DFT results

r2SCAN+rVV10 run on Ni6CoPt (P-6m2, No. 187) (remark: doubtful: it includes the strain energy of another functional's geometry) finished: energy of formation = 0.01 eV per atom
MACE-MPA-0 (machine-learned potential) run on Mn2Fe4Ni (R-3m, No. 166) finished: energy of formation = 0.09 eV per atom
PET-OMAD-S (machine-learned potential) run on InAl4As3Sb2 (Imm2, No. 44) finished: energy of formation = -0.24 eV per atom
r2SCAN meta-GGA run on Ge7C (P-43m, No. 215) finished: energy of formation = 0.30 eV per atom
revTPSS run on YMoN3 (P2_1/m, No. 11) (remark: doubtful: it includes the strain energy of another functional's geometry) finished: energy of formation = -0.86 eV per atom
r2SCAN+D3(BJ) run on Mo2S2SeTe (Pm, No. 6), 2D sheet, 1-layer slab finished: energy of formation = -0.69 eV per atom
WC run on Y2Lu2S3O4 (Amm2, No. 38) (remark: doubtful: it includes the strain energy of another functional's geometry) finished: energy of formation = -3.11 eV per atom
AM05 run on Mo3Ge2Si4 (I4/mmm) (remark: doubtful: it includes the strain energy of another functional's geometry) finished: energy of formation = -0.51 eV per atom
DFT (PBEsol) run on Sc4IrCo2 (R-3m) finished: energy of formation = -0.46 eV per atom
DFT-LDA run on HfH2Se2 (C2/m, No. 12) (remark: doubtful: it includes the strain energy of another functional's geometry) finished: energy of formation = -0.77 eV per atom
BEEF-vdW run on Co5Pd4Ni (P3m1, No. 156) (remark: doubtful: it includes the strain energy of another functional's geometry) finished: energy of formation = 0.10 eV per atom
r2SCAN meta-GGA run on YIr4Ga6 (I-42m) finished: energy of formation = -0.58 eV per atom